HSEsol gives W4S3Se5 (P3m1) (P3m1 ordering, 10% unlike pairs) (remark: doubtful: it includes the strain energy of another functional's geometry) an E_rel (reference: P3m1 ordering, 30% unlike pairs) of 2.836 meV per atom.